formula	case	method	remark	net Cu loading per cycle at T = 100 °C [atoms/nm²]	net Cu loading per cycle at T = 200 °C [atoms/nm²]
thermal ALD of copper on Cu(111) with [CuI]3 as the precursor and O₂ as the co-reactant	doses: 10 Pa for 2 s then 100 Pa for 10 s, with 5 s purges	a mean-field microkinetic model on RPBE//rev-vdW-DF2 (worse than guessing on published processes)	this model missed its lab check; the growth of metal is probably false, as such processes give oxides; growth may be false or begin too cold, as the functionals may put it too far downhill; saturation is unsure, as dense layers rebuild the surface; no growth of Cu, with solid Cu2O favoured	0.00	0.00